Calculated properties

compound & case & functional & remark & result \\
\hline
CF$_3$COOH on the (0001) face of low-quartz SiO$_2$ bearing 9.7 geminal silanol groups per nm² & coverage 0.70 per nm², intact & rev-vdW-DF2//r²SCAN+rVV10 & the same calculation in r2SCAN+rVV10 missed its lab check & adsorption energy (negative if bound) -0.53 eV \\
Mo(NtBu)2(NMe2)2 adsorbed on hydroxylated anatase TiO2(001), with 4.7 terminal OH per nm² & coverage 0.39 per nm², intact & RPBE-D3//r²SCAN+rVV10 & not checked against measurements; the real surface's reconstruction is left out & adsorption energy (negative if bound) -1.65 eV \\
NH3 adsorbed on Mo(110) precovered with 7.1 CO per nm² & 1.12 nm² cell & r²SCAN+rVV10//rev-vdW-DF2 & the same calculation in rev-vdW-DF2 missed its lab check on clean surfaces & adsorption energy (negative if bound) -1.61 eV; change in adsorption energy from the clean surface (positive if weaker) -0.40 eV \\
AlMe3 adsorbed on chlorinated α-Al2O3(0001), with 5.1 terminal Cl and 5.1 bridging OH per nm² & coverage 0.73 per nm², intact & RPBE-D3//r²SCAN+rVV10 & not checked against measurements; counts from the monomer, though the vapour can be largely dimers; at best metastable, as a reacted form is lower in r2SCAN+rVV10 & adsorption energy (negative if bound) -0.41 eV \\
Ru(CO)$_4$ adsorbed on the Ru(0001) surface precovered with 7.9 × 10^14 O atoms/cm² & 1.02 nm² cell & RPBE//rev-vdW-DF2 & the same calculation in rev-vdW-DF2 missed its lab check on clean surfaces & adsorption energy (negative if bound) -0.89 eV \\
RuCp2 adsorbed on Ge(100)-(2×1), with one OH and one H on each dimer, and every OH on the same side of the row & coverage 0.78 per nm², intact & RPBE-D3//r²SCAN+rVV10 & not checked against measurements & adsorption energy (negative if bound) -0.63 eV \\
clean amorphous InGaZnO$_4$ with adsorbed CF$_2$ & coverage 0.86 per nm², intact & RPBE-D3//r²SCAN+rVV10 & not checked against measurements; one small patch, and a learned potential made the glass; at best metastable, as a reacted form is lower in r2SCAN+rVV10; a bond of the surface opens & adsorption energy (negative if bound) -2.54 eV \\
Si2Cl6 adsorbed on bare Co(0001) & coverage 1.19 per nm², intact & rev-vdW-DF2 & the same calculation in r2SCAN+rVV10 missed its lab check; at best metastable, as a reacted form is lower in r2SCAN+rVV10 & adsorption energy (negative if bound) -0.56 eV \\
adsorbed N(CH$_3$)$_3$ on Rh(111) with preadsorbed AlCl at 9.9 per nm² & 1.01 nm² cell & RPBE//rev-vdW-DF2 & the same calculation in rev-vdW-DF2 missed its lab check on clean surfaces & adsorption energy (negative if bound) 0.16 eV \\
HBr on fluorinated m-ZrO$_2$($\bar{1}$11), surface F density 18.0 × 10¹⁴ cm⁻² & coverage 0.75 per nm², intact & RPBE-D3//r²SCAN+rVV10 & not checked against measurements; the surface is metastable, as it has a lower form & adsorption energy (negative if bound) -0.16 eV \\
SiCl$_4$ bound to hydroxylated monoclinic HfO$_2$($\bar{1}$11), areal OH densities: terminal 2.3/nm², bridging 2.3/nm² & coverage 0.76 per nm², intact & RPA@PBEsol//r²SCAN+rVV10 & not checked against measurements; at best metastable, as a reacted form is lower in r2SCAN+rVV10 & adsorption energy (negative if bound) -1.06 eV \\
HfCl$_4$ on H-terminated Si(111), all top-layer Si dangling bonds capped by H & coverage 0.87 per nm², intact & rev-vdW-DF2//r²SCAN+rVV10 & not checked against measurements & adsorption energy (negative if bound) -0.35 eV \\
Al(iPr-amd)I2 adsorbed on Al-terminated θ-CuAl2(001) & iPr-amd: N,N'-diisopropylacetamidinate & RPBE//rev-vdW-DF2 & the same calculation in rev-vdW-DF2 missed its lab check; some starts fell apart, so it may be short-lived & adsorption energy (negative if bound) 1.08 eV; formation energy (against Al(s), CH4(g), NH3(g), HI(g) and H2(g)) 6.27 eV \\
BuOH adsorbed on bare β-Mo2N(001) & coverage 0.69 per nm², intact & r²SCAN+rVV10 & this method missed its lab check; the surface is metastable, as it has a lower form & adsorption energy (negative if bound) -1.40 eV \\
EtSH adsorbed on hydroxylated hexagonal La2O3(0001), with 10.0 OH per nm² & coverage 0.83 per nm², intact & HSE06-D3//r²SCAN+rVV10 & not checked against measurements; one of several forms of this termination; the surface is metastable, as it has a lower form; at best metastable, as a reacted form is lower in r2SCAN+rVV10 & adsorption energy (negative if bound) -0.70 eV \\
SiH$_4$ adsorbate on NbSi$_2$(10$\bar{1}$2), Si-terminated & - & RPBE//rev-vdW-DF2 & the same calculation in rev-vdW-DF2 missed its lab check; some starts fell apart, so it may be short-lived & adsorption energy (negative if bound) -0.22 eV \\
BH$_3$ on an otherwise clean Ir(111) surface & coverage 0.98 per nm², intact & vdW-DF2 & the same calculation in r2SCAN+rVV10 missed its lab check; counts from the monomer, though the vapour can be largely dimers; at best metastable, as a reacted form is lower in r2SCAN+rVV10 & adsorption energy (negative if bound) -1.38 eV \\
CHF$_3$ adsorbed on amorphous Si$_3$N$_4$ with 4.3 NH$_2$ and 4.3 NH per nm² & coverage 0.86 per nm², intact & HSE06-D3//r²SCAN+rVV10 & not checked against measurements; one small patch, and a learned potential made the glass; the surface is metastable, as it has a lower form & adsorption energy (negative if bound) -0.52 eV \\
AlMe2Cl adsorbed on hydroxylated wurtzite ZnO(10-10), with 3.0 terminal OH, 3.0 bridging OH and 3.0 H2O per nm² & coverage 0.75 per nm², intact & RPA@PBEsol//r²SCAN+rVV10 & not checked against measurements; counts from the monomer, though the vapour can be largely dimers; a bond of the surface opens & adsorption energy (negative if bound) -1.75 eV \\
WF5 adsorbed on Si-terminated tetragonal WSi2(112) & - & optB88-vdW//rev-vdW-DF2 & the same calculation in rev-vdW-DF2 missed its lab check; some starts fell apart, so it may be short-lived & adsorption energy (negative if bound) -2.51 eV; formation energy (against W(s), HF(g) and H2(g)) -3.74 eV \\
pyridine adsorbed on bare InP(110) & coverage 0.68 per nm², intact & rev-vdW-DF2//r²SCAN+rVV10 & the same calculation in r2SCAN+rVV10 missed its lab check & adsorption energy (negative if bound) -1.13 eV \\
SiI3OH adsorbed on Si-terminated Mo5Si3(110) & - & r²SCAN+rVV10//rev-vdW-DF2 & the same calculation in rev-vdW-DF2 missed its lab check & adsorption energy (negative if bound) -1.05 eV; formation energy (against H2O(g), SiH4(g), HI(g) and H2(g)) -4.00 eV \\
trisilylamine adsorbed on a free monolayer of MoS2 & coverage 0.72 per nm², intact & rev-vdW-DF2//r²SCAN+rVV10 & not checked against measurements & adsorption energy (negative if bound) -0.48 eV \\
cyclo[C(CH3)(SiCl3)CHCHCHCH] adsorbed on Si-terminated PtSi(011) (axes b < a < c) & - & rev-vdW-DF2 & this method missed its lab check & adsorption energy (negative if bound) -1.82 eV; formation energy (against CH4(g), SiH4(g), HCl(g) and H2(g)) 2.20 eV \\